| Formula | Space group | System | Functional | Volume [Å³/atom] |
|---|---|---|---|---|
| Fe3Co4Cu | Im-3m | - | r2SCAN meta-GGA | 11 |
| AlCu3Ti2 | #194 | non-spin-polarized | r2SCAN meta-GGA | 14 |
| Lu4N2Se3 | C2/m | - | rev-vdW-DF2 | 21 |
| NaTl2LuF6 | I4/m | - | HSE06 hybrid DFT | 17 |
| ZrScSi2 | #31 | - | r2SCAN meta-GGA | 18 |
| AgRbTe | #129 | - | r²SCAN+rVV10 | 32 |
| CoMnSrGe2 | #129 | - | r2SCAN meta-GGA | 19 |
| WTaTlO6 | #74 | - | r2SCAN meta-GGA | 15 |
| MgCdIn2 | C2/m | - | r2SCAN meta-GGA | 23 |
| MgDyLaSrS5 | #36 | - | DFT (PBE) | 24 |
| Sn2NiNa2O6 | #12 | - | r²SCAN+U | 13 |
| BaS2O7 | C2 | - | HSE06 hybrid DFT | 15 |